non-crystalline In–Ga–Zn oxide with [In]:[Ga]:[Zn] = 1:4:1, 12 In atoms, quenched sample no. 6, free of defects | r2SCAN with semicore states (remark: such values missed their lab check, which had only other elements; a learned potential made the glass) | average magnitude of the ¹¹⁵In quadrupole coupling constant C_Q over all In atoms 200 MHz | mean abs(C_Q) of ¹¹⁵In (6 sites, In–O CN = 5) 210 MHz | mean abs(C_Q) of ¹¹⁵In (4 sites, In–O CN = 6) 183 MHz
zinc-blende ZnS (No. 216), P replacing S, spin-polarized, total moment 0 μB at charge state +1 and 1 μB at charge state 0 | r2SCAN meta-GGA (remark: the spin is unsure; one charge would lose its carrier to a band; one vibration describes it poorly; such values missed their lab check) | ħω_eff, charge state q = +1, along the +1/0 configuration coordinate 29 meV | S<sub>HR</sub> in charge state 0, from the geometry of charge state +1 110 | ħω_eff, charge state q = 0, along the +1/0 configuration coordinate 27 meV
a Si vacancy near the interface of pseudomorphic Si0.5Ge0.5 on Si(001), 7.5 Å into the Si from interface 1, at a site bonded to 4 Si | HSE06 hybrid DFT (remark: one site in one model; this method missed its lab check) | vertical transition level relative to the valence band maximum of Si<sub>0.5</sub>Ge<sub>0.5</sub>, q = 0 → -1 0.45 eV | relaxation energy after the vertical transition from charge 0 to -1 0.22 eV | vertical transition level relative to the valence band maximum of Si<sub>0.5</sub>Ge<sub>0.5</sub>, q = -1 → 0 0.07 eV | relaxation energy after the vertical transition from charge -1 to 0 0.15 eV | offset ΔQ of the potential energy minima in the configuration coordinate diagram, 0/-1 3.5 amu^½ Å
HCl adsorbed on the Rh(211) surface precovered with 5.6 × 10^14 Cl atoms/cm², A = 1.07 nm² | rev-vdW-DF2 | Bader charge on the adsorbate (net) 0.07 e | work function shift upon adsorption -0.13 eV | highest unscaled harmonic adsorbate frequency ω<sub>max</sub> 2332 1/cm
β-Si3N4 (P63/m), Al on Si's site next to Al on Si's site, charge -1, spin 1/2, about Cs symmetry, nucleus: Si with 4 N at 1.69 to 1.75 Å, 3.43 Å from the atom with the most spin, mean of 4 alike | HSE06 hybrid DFT (remark: the isotropic part lacks core polarization) | weakest principal silicon-29 hyperfine coupling 2.36 MHz | ²⁹Si hyperfine parameter A<sub>2</sub> (principal values ordered by magnitude) 3.73 MHz | ²⁹Si HF tensor principal value A<sub>ii</sub> (largest in magnitude) 3.83 MHz
ClF<sub>3</sub> adsorption on GaN(0001) covered by NH<sub>2</sub> on 0.75 and NH<sub>3</sub> on 0.25 of the top Ga atoms, coverage 0.95 per nm², reacted: split into F2Cl (unbound) and F (on N), 1 Cl-F bond opened | HSE06-D3//r2SCAN+rVV10 (remark: not checked against measurements; the slab has an unscreened polarization field; other products may be lower) | energy change on reactive adsorption of the gas-phase molecule (negative if exothermic) -2.25 eV
alpha-Al<sub>2</sub>O<sub>3</sub>, Mg replacing Al complexed with Mg replacing Al, charge +1, spin 3/2, about C1 symmetry, nucleus: Al with 6 O at 1.83 to 2.01 Å, 1.83 Å from the atom with the most spin, mean of 2 alike | DD-PBE0 on HSE06 geometries (remark: the ground state is unsure) | ²⁷Al C<sub>Q</sub> 3.30 MHz | spin density integrated over the atom's Voronoi cell -0.009 electrons
initially clean MgO(100) with 5.7 nm⁻² of O replaced, each by 2 Cl, cell area 1.41 nm² | RPBE//r2SCAN+rVV10 (remark: a rebuilt layer, which a real surface needn't reach) | E<sub>vac</sub>(modified) − E<sub>vac</sub>(unmodified), each relative to the potential deep in the slab 2.16 eV